Simulation summary

PBEsol predicts that orthorhombic AgCu₂Al(100) surface (Pmmn) (slab thickness = 6.4 Å) has a work function of 4.80 eV.